Within DD-PBE0 on HSE06 geometries, Ti_{Al}-S_{N} in AlN (charge 0, spin 1, about C3v symmetry, nucleus: N with 4 Al at 1.93 to 1.94 Å and 1 Ti at 2.42 Å, 2.42 Å from the atom with the most spin) is found to have an isotropic part of the nitrogen-14 hyperfine tensor of -1.06 MHz, a dipolar hyperfine coupling T of ¹⁴N (A∥ = A_iso + 2T) of -0.38 MHz, a ¹⁴N nuclear quadrupole coupling constant of 0.53 MHz and an atomic spin population (Voronoi partitioning) of 0.040 electrons.